DFT results

indium metaphosphate (Cc) by r²SCAN+rVV10 => density 3.47 g/cm³, energy above competing phases -63 meV/atom, cohesive energy 5.27 eV/atom [measured: density 3.41 g/cm³ (monoclinic, experimental density)]